{"formula": "reaction H2O2 + Ta(O)(OH)2(OTa(O)(OH)2) → Ta(O)(OH)3 + Ta(O)(OH)2(OOH) in aqueous solution", "case": "solutes in molecular (undissociated) form, 1 M in pure water, implicit solvation only", "xc": "ωB97M-V/SMD//B3LYP-D4", "remark": "checked against only a few measurements", "ΔrG(25 °C) [kJ mol⁻¹]": 22.6, "ΔE_elec of reaction [kJ mol⁻¹]": 31.1}